Computed values

- monoclinic ZrO₂, La_Zr-Y_Zr pair, charge -1, spin 1/2, about C1 symmetry, nucleus: Zr with 7 O at 2.02 to 2.37 Å, 2.08 Å from the atom with the most spin: DD-PBE0 on HSE06 geometries (remark: this charge is never the stable one) ⁹¹Zr quadrupole coupling constant C_Q -45.9 MHz, Voronoi spin population of the atom -0.016 electrons